First-principles data

rev-vdW-DF2 gives NH3* dissociation into NH2* + H* on the Mo(110) surface at an acac coverage of 2.3 nm⁻² (1.75 nm² cell, acac: acetylacetonate) (remark: this method missed its lab check on clean surfaces' barriers; the layer rearranges into a lower form than its reference; the layer has a lower arrangement that the search missed) a reverse activation barrier from the separately adsorbed products of 1.49 eV.

r2SCAN+rVV10//rev-vdW-DF2 predicts that the reaction Si3H8* → SiH3SiH2* + SiH3* on Si-terminated tetragonal MoSi2(112) precovered with 8.1 Cl per nm² (1.24 nm² cell) (remark: the same calculation in rev-vdW-DF2 missed its lab check on clean surfaces' barriers; the surface itself rearranges; the layer rearranges into a higher form than its reference, and a lower one may exist; the layer has a lower arrangement that the search missed; may include a further rebuilding of the surface; DFT didn't follow the whole path) has a reverse activation barrier from the separately adsorbed products of 2.08 eV.